Task: estimate the r2SCAN result for Ti10Ga6N (P-31m).
Answer: plasma frequency 2.21 eV, rms Fermi velocity 2.24 ×10⁵ m/s, resistivity times mean free path 24.0 ×10⁻¹⁶ Ω m², lowest plasma frequency 2.03 eV, highest plasma frequency 2.52 eV and resistivity times mean free path along best axis 20.4 ×10⁻¹⁶ Ω m²